First-principles data

When a single Ag adatom at a close-packed step on vicinal Ir(100) is calculated with transition-state theory on PBEsol with r2SCAN+rVV10's prefactor (remark: the same calculation in r2SCAN+rVV10 missed its lab check on barriers), the periphery-diffusion hopping rate per path along the foot of the step at 25 °C is 2e+06 s⁻¹, the periphery-diffusion hopping rate per path along the foot of the step at 100 °C is 3.4e+07 s⁻¹, the periphery-diffusion hopping rate per path along the foot of the step at 250 °C is 8.8e+08 s⁻¹ and the periphery-diffusion hopping rate per path along the foot of the step at 400 °C is 5.4e+09 s⁻¹.